First-principles data

In2Te3 in P1, nanosheet, 3 layers
functional: rVV10
average nearest-neighbor distance: 2.868 Å
thickness between the outermost atoms: 27.83 Å
mean interlayer d-spacing: 10.26 Å

ScHfCu in I4mm, (110) surface plane, 11.1 Å film
functional: r2SCAN
average nearest-neighbor distance: 2.691 Å
extent of the slab's atomic coordinates along the surface normal: 8.976 Å
shortest interatomic contact: 2.584 Å

In2GaAs2Sb in P-3m1, (10-10) surface, 3.4 Å film
functional: PBEsol
average nearest-neighbor distance: 2.638 Å
extent of the slab's atomic coordinates along the surface normal: 2.657 Å
shortest interatomic contact: 2.494 Å

Sr2MgPt2Sn3 in Cm, (010) surface plane, 4.4 Å film
functional: r2SCAN
average nearest-neighbor distance: 2.767 Å
extent of the slab's atomic coordinates along the surface normal: 2.804 Å
shortest interatomic contact: 2.634 Å

Ca2ScO3 in Immm, (001) surface plane, 4.9 Å film
functional: r2SCAN
average nearest-neighbor distance: 2.235 Å
extent of the slab's atomic coordinates along the surface normal: 3.499 Å
shortest interatomic contact: 2.115 Å

Zr4InC2S in P-6m2, (11-20) surface plane, 5.0 Å film
functional: r2SCAN
average nearest-neighbor distance: 2.369 Å
extent of the slab's atomic coordinates along the surface normal: 3.901 Å
shortest interatomic contact: 2.163 Å

CsLi2BiBr6 in R-3, (11-20) surface plane, 10.4 Å film
functional: HSE06
average nearest-neighbor distance: 2.696 Å
extent of the slab's atomic coordinates along the surface normal: 9.858 Å
shortest interatomic contact: 2.438 Å

Fe2Al in I41/amd, (110) surface plane, 7.6 Å film
functional: r2SCAN
average nearest-neighbor distance: 2.469 Å
extent of the slab's atomic coordinates along the surface normal: 6.466 Å
shortest interatomic contact: 2.370 Å

CsGaSe2 in C2/c, (100) surface plane, 10.5 Å film
functional: HSE06
average nearest-neighbor distance: 2.694 Å
extent of the slab's atomic coordinates along the surface normal: 9.606 Å
shortest interatomic contact: 2.394 Å

NbAsO5 in P4/n, (100) surface plane, 9.9 Å film
functional: HSE06
average nearest-neighbor distance: 1.694 Å
extent of the slab's atomic coordinates along the surface normal: 9.530 Å
shortest interatomic contact: 1.600 Å

HfAg in P4/nmm, (001) surface plane, 6.5 Å film
functional: r2SCAN
average nearest-neighbor distance: 2.860 Å
extent of the slab's atomic coordinates along the surface normal: 4.605 Å
shortest interatomic contact: 2.844 Å

SnAs in P63/mmc, (10-10) surface plane, 3.4 Å film
functional: r2SCAN
average nearest-neighbor distance: 2.780 Å
extent of the slab's atomic coordinates along the surface normal: 1.631 Å
shortest interatomic contact: 2.780 Å

La6Ag5Al, slab cut parallel to the (010) plane, about 8 Å thick ({110} on the underlying cubic axes), with Zn for the outermost Ag
functional: PBEsol
average nearest-neighbor distance: 3.140 Å
thickness between the outermost atoms: 5.141 Å
distance from a substituted site to the nearest host atom in the film: 3.082 Å

La2GeI2 in P-3m1, sheet, 3 layers
functional: r2SCAN+D3(BJ)
average nearest-neighbor distance: 3.172 Å
thickness between the outermost atoms: 29.20 Å
mean interlayer d-spacing: 10.86 Å

TaCoNi2 in I-4m2, (100) surface plane, 7.2 Å film
functional: r2SCAN
average nearest-neighbor distance: 2.476 Å
extent of the slab's atomic coordinates along the surface normal: 5.402 Å
shortest interatomic contact: 2.433 Å

TiNbSi4 in C2/m, (100) surface plane, 6.8 Å film
functional: r2SCAN
average nearest-neighbor distance: 2.554 Å
extent of the slab's atomic coordinates along the surface normal: 5.193 Å
shortest interatomic contact: 2.495 Å

ScInTe2 in R-3m, (10-10) surface plane, 10.8 Å film
functional: PBEsol
average nearest-neighbor distance: 2.871 Å
extent of the slab's atomic coordinates along the surface normal: 9.932 Å
shortest interatomic contact: 2.653 Å

FeCo3Pd2 in P-3m1, (10-10) surface plane, 4.5 Å film
functional: r2SCAN
average nearest-neighbor distance: 2.390 Å
extent of the slab's atomic coordinates along the surface normal: 3.424 Å
shortest interatomic contact: 2.309 Å

Cd4SnSe5 in I4/mmm, (001) surface plane, 14.2 Å film
functional: r2SCAN
average nearest-neighbor distance: 2.786 Å
extent of the slab's atomic coordinates along the surface normal: 11.65 Å
shortest interatomic contact: 2.756 Å

Cs2BiF6 in Fm-3m, (111) surface plane, 16.1 Å film
functional: r2SCAN
average nearest-neighbor distance: 2.367 Å
extent of the slab's atomic coordinates along the surface normal: 13.10 Å
shortest interatomic contact: 2.118 Å

CaPd4In2 in P42/mnm, (100) surface plane, 7.8 Å film
functional: r2SCAN
average nearest-neighbor distance: 2.659 Å
extent of the slab's atomic coordinates along the surface normal: 6.896 Å
shortest interatomic contact: 2.591 Å

Fe3Pt2Ni in C2/m, (100) surface plane, 19.2 Å film
functional: PBEsol
average nearest-neighbor distance: 2.527 Å
extent of the slab's atomic coordinates along the surface normal: 16.98 Å
shortest interatomic contact: 2.492 Å

ScNi4As2 in P42/mnm, (001) surface plane, 5.6 Å film
functional: r2SCAN
average nearest-neighbor distance: 2.359 Å
extent of the slab's atomic coordinates along the surface normal: 4.016 Å
shortest interatomic contact: 2.260 Å

HfTiMoNi, slab cut parallel to the (110) plane, about 9 Å thick, with Pt for the outermost Ni
functional: PBEsol
average nearest-neighbor distance: 2.647 Å
thickness between the outermost atoms: 6.809 Å
distance from a substituted site to the nearest host atom in the film: 2.662 Å

Ca4Au2Ge in R-3m, (10-11) surface plane, 4.3 Å film
functional: r2SCAN
average nearest-neighbor distance: 2.904 Å
extent of the slab's atomic coordinates along the surface normal: 3.393 Å
shortest interatomic contact: 2.845 Å

TiCoNiGa in F-43m, (110) surface plane, 8.2 Å film
functional: PBEsol
average nearest-neighbor distance: 2.413 Å
extent of the slab's atomic coordinates along the surface normal: 6.350 Å
shortest interatomic contact: 2.319 Å

CrRh5 in Cmmm, (010) surface plane, 16.8 Å film
functional: r2SCAN
average nearest-neighbor distance: 2.634 Å
extent of the slab's atomic coordinates along the surface normal: 15.00 Å
shortest interatomic contact: 2.590 Å

Nb3WSe8 in Cm, nanosheet, 1 layer
functional: r2SCAN+D3(BJ)
average nearest-neighbor distance: 2.570 Å
thickness between the outermost atoms: 3.364 Å
unit cell dimension a: 3.424 Å
b: 11.88 Å

Ni4Au2Si7 in C2/m, (001) surface plane, 22.4 Å film
functional: r2SCAN
average nearest-neighbor distance: 2.316 Å
extent of the slab's atomic coordinates along the surface normal: 21.01 Å
shortest interatomic contact: 2.230 Å

HfRuCoAl in F-43m, (110) surface plane, 4.3 Å film
functional: r2SCAN
average nearest-neighbor distance: 2.501 Å
extent of the slab's atomic coordinates along the surface normal: 2.327 Å
shortest interatomic contact: 2.468 Å

NiTeS in P3m1, sheet, 2 layers
functional: r2SCAN+D3(BJ)
average nearest-neighbor distance: 2.382 Å
thickness between the outermost atoms: 7.421 Å
mean interlayer d-spacing: 4.923 Å

KPbP in P63mc, (11-20) surface, 6.2 Å film
functional: HSE06
average nearest-neighbor distance: 2.807 Å
extent of the slab's atomic coordinates along the surface normal: 5.022 Å
shortest interatomic contact: 2.580 Å